{"formula": "amorphous 10:1:1 indium-gallium-zinc oxide", "case": "O atom (bonded to 4 In; 2.57 Å from the defect) at an O vacancy holding one H (charge -1; as H on metal; the missing O was bonded to 3 In and 1 Ga; nearest metals In at 1.8 Å, Ga at 1.9 Å, In at 2.4 Å, In at 2.8 Å and In at 3.4 Å)", "xc": "HSE06 on r²SCAN geometries", "remark": "such values missed their lab check; a learned potential made the glass; it may ionize in a larger cell; metals trap two of the electrons, and in HSE06 such forms are almost never as stable as charge +1", "quadrupole coupling C_Q of ¹⁷O [MHz]": -3.63}
{"formula": "amorphous indium-gallium oxide (1:5 In:Ga)", "case": "O atom (bonded to 3 Ga; 3.63 Å from the defect) at an O vacancy holding one H (charge -1; as H on metal; the missing O was bonded to 1 In and 2 Ga; nearest metals Ga at 1.8 Å, In at 2.1 Å, Ga at 2.1 Å, Ga at 3.4 Å and Ga at 3.6 Å)", "xc": "HSE06 on r²SCAN geometries", "remark": "such values missed their lab check; a learned potential made the glass; metals trap two of the electrons, and in HSE06 such forms are almost never as stable as charge +1", "quadrupole coupling C_Q of ¹⁷O [MHz]": 5.56}
{"formula": "amorphous 1:4:1 indium-gallium-zinc oxide", "case": "O atom (bonded to 3 Ga; 2.87 Å from the defect) at an O vacancy (charge +2; the missing O was bonded to 3 Ga; nearest metals Ga at 2.4 Å, Ga at 2.7 Å, Ga at 2.9 Å, Ga at 3.3 Å and Ga at 3.5 Å)", "xc": "HSE06 on r²SCAN geometries", "remark": "such values missed their lab check; a learned potential made the glass", "quadrupole coupling C_Q of ¹⁷O [MHz]": 4.71}
{"formula": "amorphous indium-zinc oxide (5:1 In:Zn)", "case": "O atom (bonded to 3 In; 3.87 Å from the defect) at interstitial H (charge -1; as H on metal; nearest metals In at 1.8 Å, In at 2.2 Å, In at 2.8 Å, In at 3.0 Å and In at 3.3 Å)", "xc": "r2SCAN", "remark": "such values missed their lab check; a learned potential made the glass; the structure isn't a minimum in HSE06; usually not the lowest form at this charge", "quadrupole coupling C_Q of ¹⁷O [MHz]": 5.52, "field-gradient asymmetry η": 0.43}